{"compound": "Ir2In5", "system": "(001)-oriented slab, with a thickness of about 11 Å", "method": "DFT (r2SCAN)", "density of states within about 0.2 eV of the Fermi level [states/eV per atom]": 0.355}
{"compound": "SrRuIrGa2", "space_group": "I-4m2, No. 119", "method": "HSE03", "density of states within about 0.2 eV of the Fermi level [states/eV per atom]": 0.533}
{"compound": "LaCoPdSb2", "space_group": "P4/nmm, No. 129", "system": "(110)-oriented surface, slab thickness = 9.0 Å", "method": "HSE12s", "density of states within about 0.2 eV of the Fermi level [states/eV per atom]": 0.501}
{"compound": "TaNbMo2", "space_group": "P4/mmm, No. 123", "system": "(110)-oriented surface, slab thickness = 6.8 Å", "method": "HSEsol+SOC", "density of states within about 0.2 eV of the Fermi level [states/eV per atom]": 0.819}
{"compound": "CoFe2Se4", "space_group": "C2/m, No. 12", "method": "DFT (r2SCAN)", "density of states within about 0.2 eV of the Fermi level [states/eV per atom]": 0.547, "spin polarisation near the Fermi level [%]": -12.80, "largest spin moment on one atom [μB]": 2.076}
{"compound": "MoPt2", "space_group": "Immm, No. 71", "method": "DFT (LDA)", "density of states within about 0.2 eV of the Fermi level [states/eV per atom]": 0.602, "mean Fermi velocity [10⁵ m/s]": 5.420}
{"compound": "SrIrNiZn", "space_group": "R3m, No. 160", "method": "HSEsol", "density of states within about 0.2 eV of the Fermi level [states/eV per atom]": 0.381, "mean Fermi velocity [10⁵ m/s]": 5.555}
{"compound": "Tl2WCl4Br2", "space_group": "C2/m, No. 12", "method": "DFT-PBEsol", "density of states within about 0.2 eV of the Fermi level [states/eV per atom]": 1.065}